Simulation summary

HSE06 run on hexagonal ditantalum silicide (space group P6_3/mmc) finished: electronic density of states near the Fermi level (within about 0.2 eV) = 0.598 states/eV per atom
HSE06 run on Heusler MnNi2Al (remark: doubtful; without LO-TO splitting) finished: highest Γ-point phonon frequency = 304 1/cm
HSE06 run on cubic HgGa7 (space group Fm-3m) finished: computed bandgap energy = 0.0 eV
PET-OMat-S (machine-learned potential) run on tetragonal Sc2AuAl (space group P4/mmm) (remark: without LO-TO splitting) finished: highest Γ-point phonon frequency = 256 1/cm
r2SCAN run on orthorhombic Ta3MoCo2 (space group Fmm2) finished: intrinsic resistivity at 300 K = 59 μΩ cm
r2SCAN run on trigonal RbCdInF6 (space group P312) (remark: without LO-TO splitting) finished: highest Γ-point phonon frequency = 473 1/cm
r2SCAN run on monoclinic Li3H3I2ClBr3 (space group Cm) finished: mean atomic volume = 26 A^3/atom
PET-OMAD-S+D3(BJ) (machine-learned potential) run on rhombohedral Cd2Pb3S2Te3 (space group R3m) finished: mean atomic volume = 35 A^3/atom
r2SCAN+D3(BJ) run on InGa3Sb4Se4 (space group Cm) finished: heat of formation = -0.4 eV per atom
r2SCAN run on rhombohedral SnGe2C (space group R3m), at 4 GPa finished: cell length a = 3.730 Å, c = 18.53 Å, crystallographic density D_x = 6.158 g cm⁻³, average nearest-neighbor distance = 2.141 Å, minimum distance from Sn to its nearest neighbors = 2.256 Å, longest Sn–X distance (X = first-shell neighbor) = 2.256 Å
r2SCAN+D3(BJ) run on monoclinic strontium hafnium oxide (space group C2/m) finished: mean atomic volume = 15 A^3/atom
PBEsol run on YAlSn (space group P-6m2) (remark: without LO-TO splitting) finished: highest Γ-point phonon frequency = 331 1/cm